Relaxed structures from a DFT study of the reaction Si2Cl6* → 2 SiCl3* on Co/Si-terminated CoSi(100) precovered with 3.4 PF3 per nm²

They can include metastable forms and reference structures, such as a clean host or a free molecule. Learned potentials proposed many of the starting structures, and made any amorphous part.

A slab (Co48F12P4Si48), relaxed in rev-vdW-DF2 with the first 48 atoms held:
112
Lattice="12.4992 0 0 -3.1248 9.3744 0 0 0 27.5" pbc="T T F"
Co 0 2.219 6
Co 6.25 2.219 6
Co 3.125 5.344 6
Co 9.374 5.344 6
Co 0 8.469 6
Co 6.25 8.469 6
Si 0.983 0 6.055
Si 7.232 0 6.055
Si 4.107 3.125 6.055
Si 10.357 3.125 6.055
Si 0.983 6.25 6.055
Si 7.232 6.25 6.055
Si 4.687 0.58 6.874
Si 10.937 0.58 6.874
Co 2.468 1.562 6.929
Co 8.718 1.562 6.929
Si 1.562 3.704 6.874
Si 7.812 3.704 6.874
Co -0.657 4.687 6.929
Co 5.593 4.687 6.929
Si -1.562 6.829 6.874
Si 4.687 6.829 6.874
Co 2.468 7.812 6.929
Co 8.718 7.812 6.929
Co 4.687 2.468 8.21
Co 10.937 2.468 8.21
Co 1.562 5.593 8.21
Co 7.812 5.593 8.21
Co -1.562 8.718 8.21
Co 4.687 8.718 8.21
Si 0.58 1.562 8.264
Si 6.829 1.562 8.264
Si 3.704 4.687 8.264
Si 9.954 4.687 8.264
Si 0.58 7.812 8.264
Si 6.829 7.812 8.264
Co 5.344 0 9.138
Co 11.594 0 9.138
Si 3.125 0.983 9.084
Si 9.374 0.983 9.084
Co 2.219 3.125 9.138
Co 8.469 3.125 9.138
Si 0 4.107 9.084
Si 6.25 4.107 9.084
Co -0.906 6.25 9.138
Co 5.344 6.25 9.138
Si 3.125 7.232 9.084
Si 9.374 7.232 9.084
Co 0.015 2.224 10.42
Co 6.263 2.209 10.418
Co 3.138 5.336 10.42
Co 9.386 5.35 10.424
Co 0.018 8.476 10.424
Co 6.258 8.475 10.427
Si 0.99 0.012 10.492
Si 4.109 3.12 10.49
Si 10.361 3.133 10.491
Si 0.985 6.255 10.484
Si 7.234 6.252 10.494
Si 4.109 9.373 10.504
Si 4.701 0.56 11.302
Si 10.957 0.572 11.296
Co 8.716 1.567 11.346
Si 1.578 3.693 11.297
Si 7.824 3.694 11.304
Co -0.668 4.689 11.343
Co 5.607 4.661 11.29
Si -1.543 6.816 11.297
Si 4.691 6.817 11.301
Co 2.489 7.779 11.308
Co 8.707 7.816 11.342
Co 2.467 1.565 11.358
Co 10.989 2.45 12.599
Co 4.74 2.473 12.603
Co 1.592 5.58 12.584
Co 7.856 5.578 12.618
Co -1.525 8.693 12.589
Co 4.737 8.725 12.632
Si 3.717 4.661 12.844
Si 0.611 1.499 12.889
Si 6.848 1.525 12.878
Si 9.976 4.617 12.888
Si 0.604 7.758 12.867
Si 6.856 7.758 12.878
Si 9.467 0.9 13.434
Si 0.089 4.015 13.428
Si 6.305 4.057 13.418
Co 5.322 6.177 13.41
Si 9.454 7.139 13.418
Co 2.197 9.304 13.406
Si 3.22 0.896 13.463
Co 2.243 3.033 13.545
Si 3.208 7.17 13.463
Co 8.486 2.999 13.562
Co -0.891 6.122 13.558
Co 8.496 9.255 13.553
P 8.484 3.125 15.623
P 2.57 3.238 15.579
P -0.781 6.268 15.618
P 8.63 9.338 15.607
F 3.894 2.663 16.228
F 2.681 4.694 16.189
F 7.497 4.13 16.348
F 0 7.478 16.269
F -2.454 9.21 16.298
F 11.284 1.265 16.367
F 9.797 3.568 16.379
F 8.146 1.852 16.498
F -0.127 5.12 16.487
F -2.118 6.401 16.455
F 7.851 8.29 16.495
F 1.548 2.642 16.621
